{"compound": "PdPt11Te6", "space_group": "Cm", "system": "middle pair", "method": "PBEsol", "remark": "doubtful: the cells may differ in a second way, such as a distortion that only some of them made, so their differences needn't come from the stated change", "pair binding energy (negative = bound) [eV]": 0.204}